DFT results

## triclinic Ca1 Cu4 Mg4 Sc1 (P1̄, no. 2)
r²SCAN results
remark: doubtful: the cell and its end members may not have kept one structure
alloy formation enthalpy from the C2/m parent compounds CaMg₂Cu₂ and ScMg₂Cu₂: 37.15 meV atom⁻¹